DFT results

compound  system  method  remark  ΔE of the conversion reaction [eV]
bare wurtzite ZnO(10-10)  reaction Zn* + SiBr4(g) → [1 Si in Zn's place, with 2 Br adsorbed]* + ZnBr2(g) at a top Zn atom (originally bonded to 3 O), 1.34 nm² cell  r2SCAN+rVV10  not checked against measurements  -3.68
clean bixbyite In₂O₃(111)  reaction In* + SiF4(g) → [1 Si in In's place, with 1 F adsorbed]* + InF3(g) at a top In atom (originally bonded to 5 O), 1.78 nm² cell  ωB97M-V//r2SCAN+rVV10  not checked against measurements  2.60
bare monoclinic HfO2(-111)  reaction Hf* + TaF5(g) → [1 Ta in Hf's place, with 1 F adsorbed]* + HfF4(g) at a top Hf atom (originally bonded to 6 O), 1.31 nm² cell  HSE06-D3(BJ)//r2SCAN+rVV10  not checked against measurements  -0.71
clean surface of amorphous Al₂O₃  reaction Al* + WCl6(g) → [1 W in Al's place, with 3 Cl adsorbed]* + AlCl3(g) at a top Al atom (originally bonded to 3 O), 1.11 nm² cell  r2SCAN+rVV10  not checked against measurements; one patch of a glass that a learned potential made  -2.63